Computed values

crystal, case, theory, remark, result
C diffusion along the coincidence interface between Mo (110) and Ru (0001), "15:16 surface cells in registry, relative rotation 24.7°, ruthenium strained by 3% and 0.9%", DFT-r2SCAN, this method missed its lab check; an idealized interface, "ΔE_seg (reference: most stable solute site in bulk Mo, negative = segregation favored) -1.24 eV"
Ru impurity in a Σ3(110) twist boundary of BCC Mo, 1.19 solute atoms/nm², RPBE, the same calculation in r2SCAN missed its lab check, energy change on moving the solute from its most stable bulk Mo site to the most stable segregation site (negative if bound) -0.39 eV